Calculated properties

When Bi2RbCsS4 (C2) (shear strain of +2.4% between the [100] and [010] directions) is calculated with DFT-HSE06 (remark: without LO-TO splitting), the maximum zone-center phonon frequency (no LO-TO splitting) is 316 cm^-1.
We ran DFT-PBEsol on AlLi2H5 (P4/mmm) (remark: doubtful: the cell is unstable against strain in DFT) and found that its elastic stiffness coefficient c11 is 67.93 GPa, its elastic stiffness coefficient c12 is -2.59 GPa, its elastic stiffness coefficient c13 is 5.53 GPa, its elastic stiffness coefficient c33 is 114.7 GPa and its elastic stiffness coefficient c44 is -62.33 GPa.
When hexagonal close-packed Ni (shear strain of +3% between the [1-100] and [11-20] directions) is calculated with r2SCAN+SOC, the electronic density of states near the Fermi level (within about 0.2 eV) is 1.518 states/eV per atom, the maximum spin magnetic moment on a single atom is 0.696 μB and the magnitude of the largest atomic orbital magnetic moment is 0.049 μB. In the lab, unstrained Ni (fcc, Fm-3m) shows an ordered moment of 0.6 μB (for Ni, 0 K, neutron diffraction).
We ran DFT-PBEsol on Cd2Be2SeTe3 (Amm2) and found that its aggregate shear-wave velocity VS is 2.030 km s⁻¹ and its θD from elastic constants is 227.5 K.